Calculated properties

At the DFT (r2SCAN) level, tetragonal NiPd5Hg4 in P4/mmm shows a volume per atom of 16.6 A^3/atom.
At the r2SCAN+rVV10 level, monoclinic ScCoNi3As4 in Pm shows a volume per atom of 14.6 A^3/atom.
According to DFT (r2SCAN), trigonal Sc2GaN3 in P3m1 has a volume per atom of 11.4 A^3/atom.
At the DFT-PBEsol level, orthorhombic Mg6Co5Zn in Imma shows a volume per atom of 15.0 A^3/atom.
At the r2SCAN+rVV10 level, tetragonal Cu4SnTe4 in P-4 shows a volume per atom of 25.5 A^3/atom.
According to hybrid DFT (HSE06), monoclinic Cu2ZnMn(AsO4)2 in C2/m has a volume per atom of 11.5 A^3/atom.
According to DFT (r2SCAN), monoclinic Sc2SnO5 in P21/c (spin-restricted) has a volume per atom of 11.8 A^3/atom.
According to DFT (r2SCAN), TaFe2Rh in F-43m has a volume per atom of 14.0 A^3/atom.
According to DFT (r2SCAN), triclinic CaB2TeO6 in P1 has a volume per atom of 12.7 A^3/atom.
At the DFT (r2SCAN) level, trigonal ScCoAsTe in P3m1 shows a volume per atom of 22.2 A^3/atom.
According to r2SCAN+U, triclinic Mn4O5(OH)3 in P1 has a volume per atom of 8.6 A^3/atom.
According to r2SCAN+U+rVV10, monoclinic Ga2SnVO4 in P2/c has a volume per atom of 14.9 A^3/atom.
At the DFT (r2SCAN) level, monoclinic LaYMgO4 in P21/c shows a volume per atom of 13.5 A^3/atom.
According to DFT (r2SCAN), Ba2SnGeO6 in P21/c has a volume per atom of 16.1 A^3/atom.
At the r2SCAN+rVV10 level, K2CaTe2 in Ibam shows a volume per atom of 42.0 A^3/atom.
According to r2SCAN+rVV10, triclinic Mg2CrBi in P-1 has a volume per atom of 23.5 A^3/atom.